Density, by material and method

TiNiSn (F-43m): calculated: LAK 6.94 g/cm³ | expt.: 7.14 g/cm³ (AgAsMg type, powder, X-ray density)
K4SnO4 (P-1): calculated: DFT-PBE 2.98 g/cm³; DFT-r2SCAN 3.13 g/cm³; DFT-PBEsol 3.14 g/cm³ | expt.: 3.12 g/cm³
NZP-type RbHf2(PO4)3: calculated: DFT-r2SCAN 4.57 g/cm³ | expt.: 4.59 g/cm³ (single crystal, directly measured density)
Tl2SnS3 (C2/m): calculated: r²SCAN+rVV10 6.36 g/cm³; DFT-r2SCAN 6.11 g/cm³ | expt.: 6.27 g/cm³ (monoclinic); 6.3 g/cm³ (monoclinic, calculated from lattice parameters, X-ray density); 6.34 g/cm³ (monoclinic)